Calculated properties

With hybrid DFT (HSE06), we obtain for Mg2ZnO3 (space group I4/mmm, No. 139) (-0.8% uniaxial strain parallel to [001]) a computed direct gap E_g,dir of 5.228 eV.
With hybrid DFT (HSE06), we obtain for Si5GeSn4 (space group R3m, No. 160) (remark: doubtful) a computed direct gap E_g,dir of 0.243 eV.
With mTASK, we obtain for BaSrCdB2O6 (space group Cm, No. 8) a computed direct gap E_g,dir of 5.309 eV.
With DFT (r2SCAN), we obtain for Ga2Al2PN3 (space group Pmm2) (remark: doubtful: the gap is so narrow that the bands may be crossed or inverted) a computed direct gap E_g,dir of 0.133 eV.
Calculations on Tl2FBr (space group R-3m, No. 166) with DD-RSH-CAM yield a computed direct gap E_g,dir of 3.413 eV.
Calculations on Li2H4O2BrI (space group Pmm2, No. 25) (-0.5% uniaxial strain parallel to [001]) with mTASK yield a computed direct gap E_g,dir of 7.192 eV.
With WC, we obtain for SrLa2SnO6 (space group R-3, No. 148) a computed direct gap E_g,dir of 3.981 eV.
With hybrid DFT (HSE06), we obtain for BaGeP2S8 (space group C2/m, No. 12) (remark: doubtful) a computed direct gap E_g,dir of 0.564 eV.
Calculations on AgAu2TeSe3I (space group Cm, No. 8) (+3% uniaxial strain parallel to [001]) with hybrid DFT (HSE06) yield a computed direct gap E_g,dir of 1.512 eV.
With DD-r²SCANH+SOC, we obtain for KAgPbF6 (space group P312, No. 149) a computed direct gap E_g,dir of 6.009 eV.
With r²SCAN+D3(BJ), we obtain for Cs2LiInF6 (space group P-3m1, No. 164) a computed direct gap E_g,dir of 6.611 eV.
With HSE06+D3, we obtain for N2O (space group Pnma, No. 62) (under 4 GPa) a computed direct gap E_g,dir of 7.474 eV.
With hybrid DFT (HSE06), we obtain for SrLuAuSTe2 (space group Cmcm, No. 63) a computed direct gap E_g,dir of 1.588 eV.
With B3PW91, we obtain for Ga2AlP2As (space group I-4m2) a computed direct gap E_g,dir of 2.626 eV.
Calculations on Bi3S3O2 (space group I4/mmm, No. 139) with HISS yield a computed direct gap E_g,dir of 1.028 eV.
Calculations on perovskite LaYO3 (+2.4% biaxial strain in (001), no Poisson relaxation) with GW (G₀W₀@PBEsol) yield a computed direct gap E_g,dir of 7.053 eV.